First-principles data

According to r2SCAN+rVV10, bis(ethylcyclopentadienyl)ruthenium adsorbed on a full inhibitor layer of methanethiol (bound by MeSH → CH3S* + ½ H2; 6.2 per nm²), less one molecule per cell, on clean (100) surface of TiN (1.78 nm² supercell) (remark: not checked against measurements) has a molecular ΔE_ads (negative for binding) of -0.68 eV.
According to DD-PBE0, oxygen vacancy in amorphous In–Ga–Zn–O (In:Ga:Zn = 4:2:3) (remark: a learned potential made the glass; not checked against measurements) has a sample-to-sample σ of the long-range Em referenced to the deepest site, q = +2 of 0.19 eV.
At the PBEsol ΔSCF on r2SCAN+rVV10 geometries level, a C atom (bonded to 3 H and N; one of 8 alike) of intact adsorbed Zr(NMe2)4 on bare Si(100), with buckled dimers (p(2×2)) (coverage 0.85 per nm²) (remark: its lab check passed, but had no case like this) shows a C 1s binding energy (referenced to the vacuum level of the adsorbate-free surface, calibrated to one measured line) of 290.88 eV.
At the HSE06 (relaxed in HSE06) level, O_i in a-Ga-Zn-O (Ga:Zn = 1:1) (at a site where it rests at charge 0 as a peroxide ion, with O bonded to Zn at 2.10 Å, Ga at 2.25 Å, Ga at 2.27 Å, Zn at 2.34 Å, and O bonded to Zn at 1.98 Å, Zn at 2.06 Å, Zn at 2.06 Å) (remark: a learned potential made the glass; not checked against measurements, and a related check on crystals missed; one site in one model) shows an effective correlation energy U_eff of -0.62 eV.
At the DFT (PBEsol) level, SrTiO3 (perovskite) ((110)-oriented film under 0% biaxial strain, space group R3c) (remark: not checked against measurements; its symmetry isn't settled) shows a lowest non-acoustic phonon frequency at the gamma point (20-atom cell, LO-TO splitting omitted) of 23 cm^-1 and a highest Γ-point optical phonon frequency (20-atom cell, without LO-TO splitting) of 822 cm^-1.
According to r2SCAN on r2SCAN+rVV10 geometries, a C atom (in C5H9N2, which has no bond to the surface; bonded to H, C and N; one of 2 alike) of reacted 1,3-dimethylimidazol-2-ylidene (turned into C5H9N2 (with H from the slab, with no bond to the surface)) on Ru(0001) fully covered with fcc-site H (θ = 0.99 nm⁻²) (remark: other products may be lower; the hole is probably overscreened in this small cell; a charge-transfer final state, so the main line may lie higher) has a C Bader charge (core-hole state, incl. hole charge) of -0.82 e and an increase in the adsorbate's Bader electron population with the core hole (an overestimate of the charge transfer) of 0.85.
According to DFT (r2SCAN), a Ga atom (bonded to 4 O; 3.65 Å from the defect) at an O vacancy (charge 0; the missing O was bonded to 1 In, 1 Ga and 1 Zn; nearest metals Ga at 1.5 Å, In at 1.7 Å, Zn at 2.0 Å, Ga at 3.1 Å and Zn at 3.5 Å) in amorphous In-Ga-Zn oxide (In:Ga:Zn = 2:1:1) (remark: such values missed their lab check; a learned potential made the glass) has a quadrupole interaction constant C_Q of the ⁷¹Ga nucleus of 8.2 MHz and a quadrupolar asymmetry parameter ηQ of 0.76.
According to rev-vdW-DF2, a C6H8 (1,3-cyclohexadiene) adlayer on Rh(111) (1.01 nm² cell, chd: 1,3-cyclohexadiene) has a surface work function at 1.0 adsorbates/nm² of 4.44 eV, an average net Bader charge on each adsorbate at 1.0 nm^-2 of -0.10 e, a surface work function at 2.0 adsorbates/nm² of 4.01 eV, an average net Bader charge on each adsorbate at 2.0 nm^-2 of -0.20 e, a surface work function at 3.0 adsorbates/nm² of 3.76 eV and an average net Bader charge on each adsorbate at 3.0 nm^-2 of -0.26 e.
According to HSE06 on r2SCAN geometries, an In atom (bonded to 5 O; 3.53 Å from the defect) at an O vacancy holding one H (charge +1; as H on metal; the missing O was bonded to 1 In and 3 Zn; nearest metals Zn at 1.7 Å, In at 2.2 Å, Zn at 2.4 Å, Zn at 2.5 Å and In at 3.3 Å) in amorphous In-Zn oxide (In:Zn = 1:1) (remark: such values missed their lab check, which had only other elements; a learned potential made the glass) has a ¹¹⁵In C_Q of 310 MHz.
At the r2SCAN on HSE06 geometries level, a substitutional chlorine impurity (ClC) in C in Fd-3m (charge 0, spin 3/2, about C2v symmetry, nucleus: C with 4 C at 1.52 to 1.55 Å, 4.58 Å from the atom with the most spin, mean of 2 alike) (remark: the ground state is unsure; in a test radical the isotropic part was over 25% off the all-electron value) shows a ¹³C Fermi contact term a of 11.7 MHz and an axial component b of the carbon-13 hyperfine tensor (A∥ = a + 2b) of 0.95 MHz.
At the ωB97M-V/SMD//B3LYP-D4 with no outer waters level, the aqueous half-reaction [Ru(OH)4(H2O)2] + H⁺ + e⁻ ⇌ [Ru(OH)3(H2O)3] (remark: this method missed its lab check; the method's mean absolute error on like measurements is 0.49 V) shows a standard-state reduction potential referenced to SHE of 0.75 V.
According to TASK, hydrogen interstitial near the heterointerface of an amorphous HfO2 film on amorphous Al2O3 (d = 4.5 Å from interface 2 into a-HfO2, bonding: 1 O (q = +1), 2 Hf (q = -1)) (remark: one site in one model; a metastable level in HSE06; the H stays a proton, with its electrons on the stack's own atoms; not converged with the cell's size; the same calculation in HSE06 missed its lab check) has a thermodynamic transition level ε(0/-1) relative to the valence band maximum of amorphous HfO2 of 1.08 eV.
According to PBE0-D3(BJ)//ωB97X-D3(BJ), gaseous SiMe2(NiPr2) (name: (diisopropylamido)dimethylsilicon) (remark: not checked against measurements) has a vertical ionisation energy (VIE) of 6.20 eV, an AIE of 5.25 eV, a vertical electron affinity EA_v of 0.02 eV, an adiabatic electron affinity of 0.82 eV and a negative-ion vertical detachment energy of 1.45 eV.
According to rev-vdW-DF2, the reaction Pt(MeCp)(CH3)3(g) + H2(g) → Pt(s) + cyclo[C(CH2)CHCHCHCH](g) + 3 CH4(g) (remark: this method missed its lab check, putting depositions too far uphill) has a ZPE-uncorrected reaction energy (electronic energies only) of -1.94 eV, a reaction free energy ΔG(T = 200 °C, pi = 1 bar for each gas) of -3.16 eV, a reaction free energy ΔG(T = 300 °C, pi = 1 bar for each gas) of -3.41 eV and a reaction free energy ΔG(T = 400 °C, pi = 1 bar for each gas) of -3.65 eV.
At the r2SCAN+rVV10 level, the reaction La-O + H2O → La-OH + H-O of one molecule with one La-O bond in La2Si2O7 glass (local geometry of one bond selected for a low transition state: length 2.16 Å, La–O–La angles involving it 127° and 138°, 6 O nearest neighbours at the attacked La, 3 La at the leaving O) (remark: a learned potential made the glass; the attacked bond doesn't fully break; a higher saddle may lie on the way) shows a zero-point energy (ZPE) contribution to the transition state energy, referenced to the isolated molecule and the empty glass of -0.01 eV.
At the DFT (PBEsol) level, the potassium zirconium sulfide KZrS2 in R-3m (structure optimized with r2SCAN) (remark: the lattice has imaginary phonons at 295 K in one or more functionals) shows a mean Fermi velocity vF of 5.32 ×10⁵ m/s.
According to detailed balance with unit sticking on RPBE//rev-vdW-DF2, NHNH adsorbed on Ir(211) (remark: the same calculation in rev-vdW-DF2 missed its lab check on binding energies) has a log10 of the thermal desorption rate constant k_des in s⁻¹ at 200 °C of -6.6, a log10 of the thermal desorption rate constant k_des in s⁻¹ at 300 °C of -2.5 and a log10 of the thermal desorption rate constant k_des in s⁻¹ at 400 °C of 0.4.
At the HSE06-D3(BJ)//r2SCAN+rVV10 level, the etch step *Ga + *OH + HF(g) → *Ga-F + H2O(g) (HF turning OH into H2O) on hydroxylated β-Ga2O3(010), with 5.8 terminal OH and 5.8 bridging OH per nm² (1.37 nm² surface cell) (remark: not checked against measurements; a better way to the gas may need less) shows an E_des of the gaseous product of 1.04 eV.
According to DFT (r2SCAN), migration of the Zn_Nb–V_Nb pair in Nb in Im-3m (path: the lowest for long-range travel) (remark: an unconfirmed saddle; the same calculation in PBEsol missed its lab check) has a lowest eigenvalue of the saddle-point elastic dipole tensor relative to the orientation-averaged ground state (positive for lattice expansion) of -2.6 eV, an intermediate principal component of the activation elastic dipole, saddle point minus orientation-averaged ground state (positive if it expands the crystal) of 4.6 eV and a largest principal value of the saddle-point elastic dipole tensor relative to the orientationally averaged ground-state dipole tensor (positive for lattice expansion) of 4.6 eV.
At the r2SCAN+rVV10 level, the reaction O-[C3H9Si]* + Ru(EtCp)2 → O-Ru(EtCp)* + [C3H9Si]EtCp (Ru(EtCp)2 = bis(ethylcyclopentadienyl)ruthenium) at a full inhibitor layer of (dimethylamino)trimethylsilane (bound by SiMe3(NMe2) + H* → SiC3H9* + C2H7N; 2.8 per nm²), less one molecule per cell, on a-SiO2 (4.1 OH/nm²) (1.45 nm² supercell) (remark: not checked against measurements; one patch of a glass that a learned potential made; the slab has a lower form) shows a reaction energy to the adsorbed products, relative to the separated reactants of 2.73 eV.
At the DD-RSH-CAM level, a carbon atom occupying a molybdenum lattice site (CMo) in molybdenite (MoS2) in P6_3/mmc shows a no-phonon line energy for electron trapping by the defect in charge state 0 of 0.99 eV, a reorganization energy for electron capture by the q = 0 defect of 0.08 eV, an average vibrational quantum for electron capture by a centre of charge 0 of 31 meV, a S (Huang–Rhys, lower bound) for e⁻ capture at q = 0 of 2.5, a classical electron capture barrier ΔEb (initial charge 0) of 2.69 eV and an emission maximum assuming radiative electron capture by a center of charge 0 of 0.91 eV.
At the scalar-relativistic r2SCAN level, a two-atom system of uncharged Fe and Pb in free space (lowest-energy spin-unrestricted solution found) shows an expectation value of S² at a separation of 2.4 Å of 3.39.
According to harmonic transition-state theory on RPBE//rev-vdW-DF2, the reaction CH3C(CH3)O* → CH3CCH3* + O* on Al-terminated γ-TiAl(110) has a base-10 logarithm of the forward reaction rate constant in s⁻¹ at 200 °C of 12.5, a base-10 logarithm of the forward reaction rate constant in s⁻¹ at 300 °C of 12.7, a base-10 logarithm of the forward reaction rate constant in s⁻¹ at 400 °C of 12.8 and a log10 γ at 300 °C, γ = reaction probability per gas-surface collision of -3.6.
According to transition-state theory on optB88-vdW//r2SCAN+rVV10, the reaction Ru(EtCp)(dmpd) → C14H19Ru* + H* (by C-H scission; Ru(EtCp)(dmpd) = (2,4-dimethylpentadienyl)(ethylcyclopentadienyl)ruthenium) on bare tungsten(110) (at a gas pressure of 10 Pa, in a 1.13 nm² simulation cell) (remark: r2SCAN+rVV10 missed its lab check on sticking probabilities; crowded by its periodic images; from a constrained structure, not a true saddle; the adsorbed molecule has a nearly broken bond; with estimated vibrations) has a lg(k/s⁻¹) for the reaction starting from the adsorbed state, 250 °C of -5.1.
According to HSE06 on r2SCAN+rVV10 geometries, antipolar o-HfO2 (Pbca) (lattice-matched to the polar phase's (111) plane under -1% biaxial strain, in its own preferred orientation by energy) (remark: not checked against measurements) has a calculated band gap of 6.08 eV.
At the RPBE//rev-vdW-DF2 level, the (CH3)3CN* adlayer on hexagonal MoSi2(10-11) (Si termination) (surface cell area 1.78 nm²) (remark: not checked against measurements) shows an adlayer energy of formation normalized per adsorbate, 3.9 adsorbates per nm², reference gases CH4, NH3 and H2 of 4.47 eV.
At the DD-PBE0 level, nitrogen substituting for oxygen in amorphous indium zinc oxide with In:Zn = 1:2 (at an O site with original Zn–O bonds of 2.02 and 2.04 Å and In–O bonds of 2.09 and 2.16 Å, EF at the CBM, referenced to ½N2 and ½O2) (remark: a learned potential made the glass; not checked against measurements, and a related check on crystals missed; a single hole may be bound too weakly; one site in one model) shows an energy of formation for charge state 0 of 4.87 eV.
According to r2SCAN+rVV10, single Zr adatom on freestanding single-layer h-BN with an B-centred tetravacancy (central B and its three neighbours removed) (adsorption site, 68-atom periodic sheet) has a highest occupied level relative to vacuum on the atom side of -3.82 eV and a LUMO energy relative to the vacuum level on the atom's side of -2.54 eV.
According to a collision-limit estimate on r2SCAN-D4//PBE0-D3(BJ) with Lindemann falloff, the gas-phase reaction Ru(C2H5)Cp(CO)2 → Ru(C2H5)(CO)2 + Cp (remark: not checked against measurements) has a log10 of the upper-bound first-order rate constant (s⁻¹) at 300 °C under 100 Pa of N2 of -11.8.
According to LC-ωPBE-D3(BJ)/SMD//B3LYP-D4, the reaction of the OH⁻ anion with Si(NH2)3–N(CH3)SiH3 (model compound for SiCN) that cleaves the Si–N linkage in water (associative attack at 1 molar etchant, with 3 more water molecules included explicitly) (remark: this method missed its lab check) has a free energy of the pre-reaction complex with respect to the isolated reactants at 25 °C of 32.0 kJ mol⁻¹, a G(TS1) − G(separated reactants) for Si–O formation at 25 °C of 70.7 kJ mol⁻¹, a relative free energy ΔG of the adduct IM1 at 25 °C (separated reactants taken as zero) of 48.9 kJ mol⁻¹, a free energy of the hydrogen-transfer transition state TS2 with respect to the isolated reactants at 25 °C of 51.0 kJ mol⁻¹, a Gibbs free energy of the second intermediate (adduct) relative to the separated reactants at 25 °C of 16.6 kJ mol⁻¹ and a Gibbs free energy of the third intermediate (adduct) relative to the separated reactants at 25 °C of 62.3 kJ mol⁻¹.
At the DFT (r2SCAN) level, an In atom (with a share of the trapped electrons; neighbours O at 2.03, 2.12 and 2.18 Å; nearest metal Ga at 2.83 Å; 3.03 Å from the defect) at interstitial H (charge -1; as a hydroxyl; nearest metals Ga at 2.6 Å, In at 2.9 Å, In at 3.0 Å, Ga at 3.8 Å and Zn at 3.8 Å) in low-density amorphous InGaZnO4 (4.75 g/cm³) (remark: not checked against measurements; a learned potential made the glass; metals trap two of the electrons, and in HSE06 such forms are almost never as stable as charge +1; without the cell's charged background, about 0.2 eV higher per unit of positive charge; with the core hole its sign may differ) shows an initial-state In 1s binding energy relative to the average for indium in the defect-free film of -0.03 eV and an initial-state ΔBE(In 1s) vs. the same atom without the defect of -0.26 eV.
At the LAK on r2SCAN geometries level, an O atom (bonded to 4 In; 2.97 Å from the defect) at interstitial H (charge +1; as a hydroxyl; nearest metals In at 2.7 Å, In at 2.7 Å, In at 2.8 Å, In at 2.8 Å and In at 2.9 Å) in amorphous In-Ga-Zn-O (In:Ga:Zn = 10:1:1) (remark: such values missed their lab check; a learned potential made the glass) shows a ¹⁷O NMR quadrupolar coupling parameter C_Q of 1.29 MHz.